Crystal  Space group  System  Theory  Remark  Result
α-Al2O3  R-3c  C on Al's site next to C on Al's site, charge +3, spin 1/2, about C1 symmetry, nucleus: O with 3 Al at 1.80 to 1.84 Å, 2.63 Å from the atom with the most spin  HSE06  -  smallest-magnitude principal value of the ¹⁷O hyperfine tensor -1.40 MHz; ¹⁷O principal hyperfine coupling constant (middle by magnitude) -1.48 MHz; oxygen-17 hyperfine interaction tensor eigenvalue farthest from zero -16.6 MHz; core contribution to the ¹⁷O Fermi contact term 3.85 MHz
In-site vacancy near the interface of Al$_{2}$O$_{3}$ atop In-terminated InP(001)  -  3.5 Å into the InP from interface 1, the upper cation-terminated (001) face of InP against Al$_{2}$O$_{3}$, site bonded to 4 P  HISS  one site in one model; the defect moves or rebonds away from this site; includes a wider rearrangement of the stack; the same calculation in HSE06 missed its lab check  effective correlation energy U_eff at charge state 0 0.28 eV; effective correlation energy U_eff at charge state -1 0.12 eV
4H-SiC  P63mc  Sc on Si's site next to interstitial F, in its lowest form at each charge  HSE06  not checked against measurements  minimum principal component of the elastic dipole tensor for q = 0 (positive = expansive) 24.5 eV; intermediate eigenvalue of the elastic dipole tensor in charge state 0 (positive for lattice expansion) 24.7 eV; elastic dipole tensor, max. principal value (q = 0, > 0 for expansion) 35.7 eV
gaseous InH(NH3)  -  name: amminehydridoindium  G0W0@ωB97X-D3(BJ)//ωB97X-D3(BJ)  -  E$_{B}$ of occupied level 1 (numbered from the HOMO, degenerate levels grouped) 7.1 eV
CdS  P6$_{3}$mc  WZ, [2-1-10] tension, other σ$_{ij}$ = 0  PBEsol  -  tensile stress (true) at 20.9% extension 6.27 GPa; tensile stress (true) at 21.2% extension 6.01 GPa
amorphous indium gallium zinc oxide with an atomic ratio of In:Ga:Zn = 4:2:3  -  O atom (neighbours Zn at 1.90 Å (which has 4 O), Zn at 1.95 Å (4 O), In at 2.20 Å (5 O), In at 2.32 Å (6 O); 2.52 Å from the defect) at an O vacancy with one H 3.4 Å away (charge -1; as H on metal; the missing O was bonded to 1 In, 1 Ga and 2 Zn; the metals nearest to the vacant site are In at 1.4 Å, In at 2.1 Å, In at 2.1 Å, Zn at 3.0 Å and Ga at 3.4 Å)  r2SCAN  such values missed their lab check; a learned potential made the glass; metals trap two of the electrons, and in HSE06 such forms are almost never as stable as charge +1  NQCC C_Q for ¹⁷O -1.79 MHz; electric field gradient asymmetry parameter 0.30
5-atom iron nucleus on the clean NiAl(110) surface  -  unreacted with the surface  RPBE  the same calculation in r2SCAN+rVV10 missed its lab check  energy difference between heaped or upright and flat-lying structures (former minus latter) -0.04 eV
monoclinic HfO$_{2}$  P2$_{1}$/c  complex formed by Li at an interstitial site and O-site C, charge -1, on the O site with 4 Hf at 2.14 to 2.25 Å, atom: Li with 4 O at 1.84 to 2.13 Å, 1 C at 2.13 Å and 3 Hf at 2.40 to 2.83 Å, part of the defect  r2SCAN ΔSCF  such values missed their lab check, which had only other elements  Li 1s BE shift referenced to the lithium-on-hafnium defect with charge -3 -0.04 eV; initial-state contribution to the Li 1s core-level shift relative to substitutional Li on the Hf site in charge state -3 0.96 eV; final-state contribution to the Li 1s core-level shift relative to Li on the Hf site in charge state -3 -1.00 eV
ordered Mg$_{0.75}$Cd$_{0.25}$Te  P-43m  Cd-site Ba, chemically ordered alloy  DD-RSH-CAM  this charge state isn't settled  nearest-neighbour Ba–Te distance, charge state +2 3.34 Å; barium displacement from the lattice site in the +2 charge state 0.88 Å; nearest-neighbour Ba–Te distance, charge state +1 3.27 Å; barium displacement from the lattice site in the +1 charge state 0.79 Å; nearest-neighbour Ba–Te distance, charge state 0 3.25 Å; barium displacement from the lattice site in the 0 charge state 0.05 Å
ZnTe  F-43m  cleavage on the (100) plane, cleaved with a step, in-plane cell dimensions 6.12 × 6.12 Å  HSE06 on r2SCAN geometries  not checked against measurements; the clean faces are a reconstruction, which may need heat to form; may depend on the slab's thickness  relaxed work of separation W$_{sep}$ for the lowest-energy structure found with r2SCAN (both surfaces combined) 0.826 J m⁻²
the aqueous cleavage of the Ti-O bond of TiF3-OTi(OH)3 (a cluster model of TiO2) by water  -  3 further explicit waters, in pure water, hydrolysis  B3LYP-D4/C-PCM  this method missed its lab check; the metal has fewer neighbors than in many solids, so may react far more easily than its film; the metal may hold too few waters; ωB97M-V's barriers on metals are below measured ones; forms with a further bridge, which can be much lower, were left out  Gibbs free energy increase at 25 °C between the two points that define the ωB97M-V barrier 44.1 kJ/mol
the reaction Rh(CH2CHCH2)(CO)2* → Rh(CO)2* + CH2CHCH2* on Rh(211) precovered with 7.5 O per nm²  -  1.07 nm² cell  r2SCAN+rVV10//rev-vdW-DF2  the same calculation in rev-vdW-DF2 missed its lab check on clean surfaces' barriers; the layer rearranges into a higher form than its reference, and a lower one may exist; the slab's lower magnetic state isn't used  forward activation barrier from the adsorbed reactant 0.42 eV; TS energy vs. gas-phase reactant -2.58 eV
Mg at the (11-24)[1-100] symmetric tilt grain boundary in hcp Ru  -  segregant areal density 1.55 nm^-2  r2SCAN  this method missed its lab check  impurity segregation energy at its preferred segregation site, relative to its preferred site in bulk ruthenium (negative if bound) -1.04 eV
bixbyite Sc$_{2}$O$_{3}$  -  complex formed by H at an interstitial site and a Sc-site vacancy, charge -2, C1 symmetry, local vibrational mode: the 2nd highest of 3, a bend or wag of H across its bond to O  r2SCAN  -  harmonic wavenumber 923 cm^-1; harmonic frequency ω with an O atom 0.98 Å away from the defect's H labeled as ¹⁸O instead of ¹⁶O 921 cm^-1
amorphous In-Ga-Zn oxide (In:Ga:Zn = 5:1:6)  -  O atom (bonded to 3 In and 1 Zn; 3.19 Å from the defect) at an O vacancy (charge 0; the missing O was bonded to 2 In and 2 Zn; nearest metals In at 1.8 Å, In at 1.9 Å, Zn at 2.0 Å, Zn at 2.6 Å and Ga at 3.7 Å)  r2SCAN  such values missed their lab check; a learned potential made the glass  NQCC C_Q for ¹⁷O -1.42 MHz; electric field gradient asymmetry parameter 0.88
Zr/Pt(100), single adatom at a close-packed step  -  -  transition-state theory on r2SCAN+rVV10  this method missed its lab check on barriers; the adatom is metastable, as it's lower once it enters or rearranges the surface; the program warned about an electronic state  k$_{terrace}$ per path for hopping (T = 25 °C) 2.1e-12 s⁻¹; k$_{terrace}$ per path for hopping (T = 100 °C) 1.5e-07 s⁻¹; k$_{terrace}$ per path for hopping (T = 250 °C) 0.052 s⁻¹; k$_{terrace}$ per path for hopping (T = 400 °C) 61 s⁻¹
amorphous In-Ga oxide (In:Ga = 2:1)  -  Ga atom (with a share of the trapped electrons; neighbours O at 1.89, 1.91, 2.08 and 2.08 Å; nearest metal In at 2.66 Å; 1.85 Å from the defect) at an O vacancy (charge 0; the missing O was bonded to 1 In and 2 Ga; nearest metals In at 1.8 Å, Ga at 1.8 Å, Ga at 2.7 Å, Ga at 3.0 Å and In at 3.6 Å)  r2SCAN  a learned potential made the glass; the structure isn't a minimum in HSE06; it may ionize in a larger cell  n$_{s}$(defect) − n$_{s}$(no defect) within the same atom's sphere 0.08
Ni$_{2}$Si  Pnma  P on Si's site near Si on Ni's site, replacing one 4c Ni atom whose nearest neighbor is Si at 2.29 Å  r2SCAN + defect scattering theory  not checked against measurements; another form has nearly the same energy  Δρ$_{0}$,avg/c in the dilute limit 25.5 μΩ cm per at.%; dρ_0,a/dc (c → 0) 21.8 μΩ cm per at.%; dρ_0,b/dc (c → 0) 25.3 μΩ cm per at.%; residual resistivity increase per at.% of defects along [001], dilute limit 29.3 μΩ cm per at.%
the aqueous cleavage of the Si-Cl bond of SiH3-Cl by HF  -  3 further explicit waters, etchant at 1 mol/L, associative path  DLPNO-CCSD(T)/CBS//B3LYP-D4 plus ωB97M-V/SMD solvation  this method missed its lab check; the change with temperature is unreliable  log10 of the Eyring rate constant per bond (s⁻¹) at 80 °C and 1 M etchant 6.5
N_O near the a-HfO$_{2}$/a-InGaZn$_{4}$O$_{7}$ interface  -  distance to interface 2 = 2.9 Å, in a-InGaZn$_{4}$O$_{7}$, nearest neighbors 1 × Ga, 3 × Zn  HSE06  one site in one model; its depth differs with its charge  total spin moment in charge state +2 1 Bohr magnetons; shortest bond length of the N atom, to O, charge state +2 1.335 Å; atomic charge of N in the intrinsic atomic orbital basis, charge state +2 -0.70 e; largest local magnetic moment by Hirshfeld analysis, on N, charge state +2 0.61 Bohr magnetons
gallium zinc oxide (amorphous, 5 Ga per 1 Zn)  -  Ga atom (with a share of the trapped electrons; neighbours O at 1.87, 1.88 and 1.91 Å; nearest metal Ga at 2.43 Å; 2.99 Å from the defect) at interstitial H (charge -1; as a hydroxyl; nearest metals Ga at 2.4 Å, Ga at 2.5 Å, Ga at 2.8 Å, Ga at 3.0 Å and Ga at 3.2 Å)  HSE06 on r2SCAN geometries  such values missed their lab check; a learned potential made the glass; metals trap two of the electrons; includes a lasting rearrangement of the glass  nuclear quadrupole coupling constant C_Q of ⁷¹Ga -21.8 MHz; electric field gradient asymmetry parameter 0.62
CuAu-I Ga$_{0.5}$Al$_{0.5}$As  -  Mn at an interstitial site, chemically ordered alloy  DD-RSH-CAM  a lower state may be missing; a less sure level; this method missed its lab check on levels  spectral width of the emission at room temperature (h⁺ capture, initial q = +1) 0.42 eV
indium zinc oxide (amorphous, 1 In per 2 Zn)  -  O atom (bonded to 2 In and 2 Zn; 3.05 Å from the defect) at an O vacancy holding one H (charge -1; as H on metal; the missing O was bonded to 2 In and 2 Zn; nearest metals In at 1.9 Å, Zn at 2.1 Å, Zn at 2.1 Å, In at 2.2 Å and Zn at 3.5 Å)  LAK on r2SCAN geometries  such values missed their lab check; a learned potential made the glass; it may ionize in a larger cell; metals trap two of the electrons, and in HSE06 such forms are almost never as stable as charge +1  NQCC C_Q for ¹⁷O -1.89 MHz
V$_{2}$N  P-31m  Mn diffusion by exchange with a vacancy, occupying the V lattice site, associated with a missing V atom  PBEsol on r2SCAN geometries  the same calculation in r2SCAN missed its lab check  diffusion activation energy at constant vacancy concentration 2.08 eV